ordered MoS₀.₅Se₁.₅ (P3m1), nitrogen replacing sulfur (NS), substituted fraction x = 1/4 by r2SCAN+D3(BJ) -> cell length a 3.254 Å, lattice parameter c 12.80 Å, average nearest-neighbor distance at the 3-coordinate dopant site 1.999 Å, ΔV_atom/V_atom -1.230 %